Compound  Case  Functional  Remark  Log10 of the uptake rate on W(110) over that on SiO2 (150 °C)
clean (110) surface of tungsten in comparison with amorphous SiO$_{2}$ bearing 4.1 OH per square nanometer  initial uptake of HfCl4 after the inhibitor 1-hexene (100 Pa; a layer with a one-molecule gap in each cell wherever it stays), precursor at 10 Pa  transition-state theory on r2SCAN+rVV10 (no better than guessing on published processes)  this method missed its lab check on sticking probabilities; first steps on ideal surfaces, not a film's selectivity; one patch of a glass that a learned potential made; the slab has a lower form; this approach missed its lab check on selectivity; uptake on SiO2 is rough; uptake on W(110) is rough  -1.0